Computed values

H-terminated Si$_{0.5}$Ge$_{0.5}$(100)-(2×1) (one H per dimer atom), Cl atom (in Cl3Ti; bonded to Ti; one of 3 alike) of the adsorbed product of the step Si-H* + TiCl4 → Si-TiCl3* + HCl, coverage = 0.82/nm2 / r²SCAN on r²SCAN+rVV10 geometries (remark: one random arrangement of the alloy; the product may have lower forms) / Bader charge of Cl (ground state): -0.54 e / range of the initial-state Cl 2p3/2 shifts over the like atoms (highest less lowest): 0.05 eV
clean W(110), Cl atom (in BCl2; bonded to B, and to W of the surface) of the adsorbed product of the step BCl3 → BCl2* + Cl*, coverage = 0.88/nm2 / r²SCAN on r²SCAN+rVV10 geometries (remark: the product may have lower forms) / Bader charge of Cl (ground state): -0.69 e / Bader charge of Cl (with the core hole, counting its charge): -0.10 e / adsorbate's gain of Bader electrons with the core hole (which overstates the charge transfer): 0.70
hydroxylated wz-ZnO(0001) (5.6 μ-OH nm⁻²), Cl atom (bonded to Si; accepting an H bond from O) of intact adsorbed SiH2Cl2, coverage = 0.92/nm2 / r²SCAN on r²SCAN+rVV10 geometries (remark: the slab has an unscreened polarization field; at best metastable, as a reacted form is lower; a bond of the surface opens) / Bader charge of Cl (ground state): -0.76 e / Bader charge of Cl (with the core hole, counting its charge): 0.01 e / adsorbate's gain of Bader electrons with the core hole (which overstates the charge transfer): 0.17
MoN (Pnma, #62), Cl bound to the Mo vacancy, Cl environment: 5 Mo + 6 N, off-lattice host N / DFT-r2SCAN / Bader charge of Cl: -0.65 e / Bader volume of Cl: 14.8 Å³
bare (010)-oriented β-Ga$_{2}$O$_{3}$ surface, Cl atom (bonded to Hf; Cl-Hf 2.36 Å) of intact adsorbed HfCl4, coverage = 0.73/nm2 / r²SCAN on r²SCAN+rVV10 geometries (remark: the surface is metastable, as it has a lower form; at best metastable, as a reacted form is lower; a bond of the surface opens) / Bader charge of Cl (ground state): -0.62 e / Bader charge of Cl (with the core hole, counting its charge): 0.09 e / adsorbate's gain of Bader electrons with the core hole (which overstates the charge transfer): 0.26
bare α-Al2O3(0001), Cl atom (bonded to Nb; Cl-Nb 2.37 Å) of intact adsorbed NbCl5, coverage 0.73 per nm² / r²SCAN on r²SCAN+rVV10 geometries (remark: at best metastable, as a reacted form is lower; less sure, as electrons probably drifted into a level that the hole pulls down) / Bader charge of Cl (with the core hole, counting its charge): 0.06 e / adsorbate's gain of Bader electrons with the core hole (which overstates the charge transfer): 0.25
one additional Cl atom incorporated in an amorphous W$_{4}$N matrix, in one cell, at the highest saddle of the easiest endless path, with nearby atoms W 2.25, W 2.28, W 2.40, W 2.47 Å away / DFT-r2SCAN (remark: a learned potential made the glass) / Bader charge of Cl: -0.85 e / rough partial volume of Cl: 19.8 Å³ / largest displacement of a host atom (one of W): 0.81 Å
monoclinic HfO$_{2}$($\bar{1}$11) hydroxylated to 2.3 bridged and 2.3 terminal OH groups/nm², Cl atom (bonded to S, and to Hf of the surface) of intact adsorbed SOCl2, coverage = 0.76/nm2 / r²SCAN on r²SCAN+rVV10 geometries (remark: partly dissociated, with a bond stretched by over 18%; at best metastable, as a reacted form is lower) / Bader charge of Cl (ground state): -0.47 e / Bader charge of Cl (with the core hole, counting its charge): 0.09 e / adsorbate's gain of Bader electrons with the core hole (which overstates the charge transfer): 0.23
bare NiSi(010), in the setting Pnma, whose b is the shortest axis, Cl atom (bonded to Ga) of intact adsorbed GaCl3, coverage 0.89 per nm² / r²SCAN on r²SCAN+rVV10 geometries (remark: the thin slab distorts; the surface is metastable, as it has a lower form; partly dissociated, with a bond stretched by over 18%; at best metastable, as a reacted form is lower) / Bader charge of Cl (ground state): -0.57 e
bare Ta(110), Cl atom (in ClSi; bonded to Si) of reacted Si2Cl6 (split into ClSi (on Ta), 5 × Cl (on Ta) and Si (on Ta)), coverage 0.81 per nm² / r²SCAN on r²SCAN+rVV10 geometries (remark: other products may be lower) / Bader charge of Cl (ground state): -0.77 e / Bader charge of Cl (with the core hole, counting its charge): -0.09 e / adsorbate's gain of Bader electrons with the core hole (which overstates the charge transfer): 0.90
bare Rh(111), Cl atom (bonded to W) of intact adsorbed WCl5, coverage 1.01 per nm² / r²SCAN on r²SCAN+rVV10 geometries (remark: includes a rearrangement of the slab; may be in another magnetic state; at best metastable, as a reacted form is lower; a charge-transfer final state, so the main line may lie higher; may include a change of magnetic state) / Bader charge of Cl (with the core hole, counting its charge): 0.03 e / adsorbate's gain of Bader electrons with the core hole (which overstates the charge transfer): 0.92
one additional Cl atom incorporated in an amorphous W$_{64}$B$_{20}$N$_{16}$ matrix, in one cell, at the most stable site, with nearby atoms W 2.40, W 2.47, W 2.48, N 2.72, W 2.77 Å away / DFT-r2SCAN (remark: a most stable site has a host atom moved to another place, and a lower one may have been missed; a learned potential made the glass) / Bader charge of Cl: -0.64 e / rough partial volume of Cl: 17.9 Å³ / largest displacement of a host atom (one of N): 2.38 Å
bare (10$\bar{1}$0)-oriented β-Si$_{3}$N$_{4}$ surface, Cl atom (bonded to B) of intact adsorbed BCl3, coverage = 0.76/nm2 / r²SCAN on r²SCAN+rVV10 geometries (remark: at best metastable, as a reacted form is lower; a bond of the surface opens) / Bader charge of Cl (ground state): -0.66 e / Bader charge of Cl (with the core hole, counting its charge): 0.06 e / adsorbate's gain of Bader electrons with the core hole (which overstates the charge transfer): 0.17
La$_{2}$O$_{3}$(0001) (hexagonal, hydroxylated, 10.0 OH/nm²), Cl atom (in Cl3Si; bonded to Si; one of 3 alike) of reacted SiCl4 (split into Cl3Si (on O) and Cl (on La)), coverage = 0.83/nm2 / r²SCAN on r²SCAN+rVV10 geometries (remark: one of several forms of this termination; the surface is metastable, as it has a lower form; other products may be lower) / Bader charge of Cl (ground state): -0.76 e / range of the initial-state Cl 2p3/2 shifts over the like atoms (highest less lowest): 0.14 eV
AlN(10$\bar{1}$0) with 1 ML of OH on Al and 1 ML of H on N (1 ML = one per top-layer atom of that element), Cl atom (bonded to Al; accepting an H bond from O) of intact adsorbed AlMe2Cl, coverage = 1.08/nm2 / r²SCAN on r²SCAN+rVV10 geometries (remark: the surface is metastable, as it has a lower form) / Bader charge of Cl (ground state): -0.83 e / Bader charge of Cl (with the core hole, counting its charge): -0.02 e / adsorbate's gain of Bader electrons with the core hole (which overstates the charge transfer): 0.10
one additional Cl atom incorporated in an amorphous W$_{2}$C matrix, one structural model, energetically preferred site, distances to W: 2.36, 2.37, 2.45, 2.50 Å / DFT-r2SCAN (remark: a most stable site has a host atom moved to another place, and a lower one may have been missed; a learned potential made the glass) / Bader charge of Cl: -0.73 e / rough partial volume of Cl: 23.8 Å³ / largest displacement of a host atom (one of C): 1.56 Å